CsLuS2 (#164) / r2SCAN / high-frequency dielectric constant 4.67 / frequency of the lowest-lying optical mode 46 cm^-1 / maximum phonon frequency ω_max 293 cm^-1
GaTeF (#64) / r2SCAN+rVV10 / calculated smallest direct band-gap energy Eg,dir 1.82 eV